transition-state theory on optB88-vdW//r²SCAN+rVV10 predicts that the reaction [CHO2]* + Ru(tmm)(CO)3 → [CHO2]Ru(tmm)(CO)2* + CO (Ru(tmm)(CO)3 = tricarbonyl(trimethylenemethane)ruthenium) at a full inhibitor layer of HCOOH (bound by HCOOH + OH* → CHO2* + H2O; 1.4 per nm²), less one molecule per cell, on SiOCH, modeled as methylated amorphous SiO₂ with 2.8 Si-CH₃ and 1.4 OH per nm² (1.45 nm² periodic slab, gas held at 10 Pa) (remark: not checked against measurements; from a constrained structure, not a true saddle; one patch of a glass that a learned potential made; the slab may have a lower form; with estimated vibrations) has a log10(k/s⁻¹) from the adsorbed state at 250 °C of -4.4.